Calculations on a molybdenum atom occupying a gallium lattice site in cubic GaSb with HSE (remark: an unsure finite-size correction) yield a zero-phonon line energy E_ZPL for capture of an electron by the defect with charge +1 of 0.63 eV, a lattice reorganization energy λ (e⁻ capture, initial q = +1) of 0.16 eV, a ⟨ħω⟩ (e⁻ capture, initial q = +1) of 15 meV, a Huang–Rhys factor (lower bound) for electron capture in the +1 charge state of 10.6, a classical energy barrier to non-radiative electron capture by the defect in charge state +1 of 0.36 eV and a luminescence peak if a centre of charge +1 captures an electron radiatively of 0.48 eV. With r2SCAN on HSE06 geometries, we obtain for the complex formed by a phosphorus atom occupying a silicon lattice site and a carbon atom occupying an oxygen lattice site in alpha-quartz SiO₂ (charge 0, spin 1/2, about C1 symmetry, nucleus: C with 1 P at 1.64 Å and 1 Si at 1.77 Å, part of the defect and with the most spin) (remark: in a test radical the isotropic part was over 25% off the all-electron value) an A_iso(¹³C) of 115 MHz and a dipolar ¹³C hyperfine coupling constant T (A∥ = a_iso + 2T) of 66.9 MHz. With LAK on r2SCAN geometries, we obtain for an O atom (bonded to 1 In and 3 Zn; 3.40 Å from the defect) at interstitial H (charge -1; as H on metal; nearest metals In at 1.8 Å, In at 2.1 Å, Zn at 2.3 Å, In at 3.2 Å and In at 3.3 Å) in non-crystalline In–Ga–Zn oxide with [In]:[Ga]:[Zn] = 5:1:3 (remark: such values missed their lab check; a learned potential made the glass; usually not the lowest form at this charge; includes a lasting rearrangement of the glass) a ¹⁷O quadrupolar coupling constant C_Q of -2.22 MHz. With scalar-relativistic Hartree-Fock, we obtain for the Sc–Mo pair (neutral atoms, isolated) (lowest-lying state found, measured from the free-atom dissociation limit) (remark: not checked against measurements) a potential energy of interaction with the atoms 0.25 Å apart of 9256.2 eV, a potential energy of interaction with the atoms 0.3 Å apart of 6153.4 eV, a potential energy of interaction with the atoms 0.35 Å apart of 4192.0 eV, a potential energy of interaction with the atoms 0.4 Å apart of 2901.8 eV, a potential energy of interaction with the atoms 0.45 Å apart of 2083.4 eV and a potential energy of interaction with the atoms 0.5 Å apart of 1537.4 eV. With HSE, we obtain for interstitial O in a stack of monoclinic HfO2(010) between Mo(110) electrodes with 5.6 more O per nm² (1.3 Å from the electrode's outer plane at interface 1, 9.4×10¹³ per cm²) (remark: one site in one model; only its sign was checked against measurements) a ΔΦ_B,n (> 0 when the effective work function increases) of 0.06 eV. Calculations on breakdown of CHNC already adsorbed on iridium (111) into CH* and CN* with r2SCAN+rVV10//rev-vdW-DF2 (remark: not checked against measurements) yield a reaction energy with each species adsorbed separately of -0.79 eV. With optB88-vdW//rev-vdW-DF2, we obtain for the reaction NH3* + O* → NH2* + OH* on Ru(0001) (remark: the same calculation in rev-vdW-DF2 missed its lab check) a ΔE‡ from the separately adsorbed reactants of 1.14 eV. With B2GP-PLYP-D3(BJ)//ωB97X-D3(BJ), we obtain for gaseous YMe2⁻ (singlet, anion of: dimethylyttrium) an E(triplet) − E(singlet) of 0.61 eV. With rev-vdW-DF2, we obtain for MoO₂F₂* dissociation to MoOF₂* + O* on B/Mo(110) with 23.2 B atoms/nm² (supercell area of 1.12 nm²) a breaking Mo-O bond distance at the TS of 2.78 Å, a TS imaginary mode frequency with a frozen slab (absolute value) of 56 cm-1 and a net charge on the adsorbate at the saddle point (Bader partitioning) of -0.92 e. With r²SCAN, we obtain for wurtzite GaN with La on 16.7% of the cation sites ((0001) film at +1% biaxial strain, one quasi-random Ga40La8N48 cell, single domain) (remark: not checked against measurements) a piezoelectric stress constant e33 of 0.98 C/m², a piezoelectric stress constant e31 of -0.41 C/m², a piezoelectric stress constant e15 of -0.37 C/m² and a clamped-film piezoelectric coefficient e31,f of -0.75 C/m². Calculations on the gas-phase dissociation AlH(iPr) → Al(iPr) + H with ωB97M-V//ωB97X-D3(BJ) (remark: not checked against measurements) yield a bond dissociation energy at 0 K of 1.89 eV. With detailed balance with unit sticking on r2SCAN+rVV10//rev-vdW-DF2, we obtain for CH₃Cl/Cu(111) (remark: the same calculation in rev-vdW-DF2 missed its lab check on binding energies) a base-10 logarithm of the desorption rate constant in s⁻¹ at 200 °C of 10.2, a base-10 logarithm of the desorption rate constant in s⁻¹ at 300 °C of 10.9 and a base-10 logarithm of the desorption rate constant in s⁻¹ at 400 °C of 11.3. With transition-state theory with Eckart tunneling on ωB97M-V//ωB97X-D3(BJ), we obtain for the gas-phase abstraction Ru(chd)(CO)3 + NH2 → Ru(cyclo[CH2CHCHCHCHCH])(CO)3 + NH3 (chd: 1,3-cyclohexadiene) (remark: not checked against measurements) a log10 k_HPL at 100 °C (k in cm³/molecule/s) of -15.2, a log10 k_HPL at 200 °C (k in cm³/molecule/s) of -14.8, a log10 k_HPL at 300 °C (k in cm³/molecule/s) of -14.5 and a log10 k_HPL at 400 °C (k in cm³/molecule/s) of -14.2. Calculations on the acid ionization reaction C₆H₇O₇⁻(aq) ⇌ H⁺(aq) + C₆H₆O₇²⁻(aq) (ligand, in any protonation state: citrate) with r2SCAN-D4/SMD//B3LYP-D4 with 12 explicit outer waters (remark: the method's mean absolute error on like measurements is 2.0 log units) yield an acid dissociation constant (pKa) at 25 °C of 5.1. With LAK ΔSCF on r2SCAN geometries, we obtain for a Ga atom (neighbours O at 1.78, 1.84, 1.87 and 1.89 Å; nearest metal In at 2.81 Å) in melt-quenched amorphous InGaZnO₄ (quench rate 270 K/ps) (pristine, quenched model 1) (remark: not checked against measurements; a learned potential made the glass) a Ga 2p BE shift vs. mean Ga BE of the defect-free film of 0.16 eV. Calculations on an O atom (bonded to C) of intact adsorbed CO on bare Si(100), with buckled dimers (p(2×2)) (coverage 0.85 per nm²) with r2SCAN+rVV10 yield an O–C bond length of 1.14 Å and a perpendicular height above the outermost heavy atom of the adsorbate-free substrate of 2.0 Å. With harmonic transition-state theory on RPBE//rev-vdW-DF2, we obtain for the reaction Ni(tmeda)Cl2* + Si* → Ni(tmeda)Cl* + SiCl* on Ni-terminated δ-Ni2Si(100) (axes b < a < c) (tmeda: tetramethylethylenediamine) (remark: the surface itself rearranges) a log10(k_f/s⁻¹) at 200 °C, per site at unit coverages of 2.8, a log10(k_f/s⁻¹) at 300 °C, per site at unit coverages of 4.7, a log10(k_f/s⁻¹) at 400 °C, per site at unit coverages of 6.0 and a log10 of the reverse rate constant in s⁻¹ at 300 °C, per site at unit coverages of -4.9. With B2GP-PLYP-D3(BJ)//ωB97X-D3(BJ), we obtain for the gas-phase dissociative electron attachment e⁻ + SbEtCl2 → SbEtCl + Cl⁻ (remark: not checked against measurements) a 0 K thermochemical limit for the reaction of -0.07 eV. Calculations on an O atom (bonded to 2 In, 1 Ga and 1 Zn; 2.58 Å from the defect) at an O vacancy (charge 0; the missing O was bonded to 1 In, 1 Ga and 2 Zn; nearest metals Zn at 1.6 Å, In at 1.9 Å, Zn at 2.3 Å, Ga at 2.5 Å and Zn at 3.2 Å) in non-crystalline In–Ga–Zn oxide with [In]:[Ga]:[Zn] = 1:1:2 with HSE06 on r2SCAN geometries (remark: such values missed their lab check; a learned potential made the glass; it may ionize in a larger cell; includes a lasting rearrangement of the glass) yield a ¹⁷O quadrupolar coupling constant C_Q of -3.30 MHz. Calculations on the reaction Ir(CH₂CHCH₂)* → Ir* + CH₂CHCH₂* on Al/Ir-terminated IrAl(110) with rev-vdW-DF2 (remark: this method missed its lab check; DFT didn't follow the whole path) yield an activation barrier relative to the adsorbed reactant of 1.49 eV. With LDA, we obtain for wurtzite GaN with 16.7% Zn and 16.7% Zr on the cation sublattice ((0001) thin film under -2% biaxial strain, one quasirandom Ga₃₂Zn₈Zr₈N₄₈ supercell, monodomain state) (remark: not checked against measurements) a piezoelectric stress constant e33 of 1.38 C/m², a piezoelectric stress constant e31 of -0.68 C/m², a piezoelectric stress constant e15 of -0.43 C/m² and a clamped-film piezoelectric coefficient e31,f of -1.25 C/m². Calculations on a phosphorus atom occupying an aluminum lattice site in 2H-AlN (charge +1, spin 1/2, about Cs symmetry, nucleus: Al with 4 N at 1.87 to 1.93 Å, 3.18 Å from the atom with the most spin) with DD-PBE0 on HSE06 geometries (remark: this charge is never the stable one) yield an e²qQ/h of ²⁷Al of 4.29 MHz and a net unpaired spin inside the atomic Voronoi polyhedron of 0.026 electrons. Calculations on an O atom (neighbours Ga at 1.91 Å (which has 4 O), Ga at 1.97 Å (5 O), In at 2.23 Å (5 O), In at 2.26 Å (5 O); 2.9 Å from the defect) at an O vacancy (charge +2; the missing O was bonded to 2 In and 1 Ga; nearest metals Ga at 1.8 Å, In at 2.5 Å, In at 2.6 Å, In at 2.9 Å and In at 3.4 Å) in amorphous indium-gallium oxide (2:1 In:Ga) with r²SCAN (remark: not checked against measurements; a learned potential made the glass; includes a lasting rearrangement of the glass; without the cell's charged background, about 0.2 eV higher per unit of positive charge; with the core hole its sign may differ) yield an initial-state chemical shift of the O 1s binding energy from its mean in the defect-free film of 0.42 eV and an O 1s binding energy shift without final-state effects, relative to the same atom in the absence of the defect of 0.36 eV. With rev-vdW-DF2, we obtain for the reaction Al(Me-amd)(CH3)* → Al(Me-amd)* + CH3* on Al-terminated θ-CuAl2(001) (Me-amd: N,N'-dimethylacetamidinate) (remark: this method missed its lab check; the barrier may be too low, as DFT didn't follow the whole path) an activation barrier relative to the adsorbed reactant of 1.22 eV.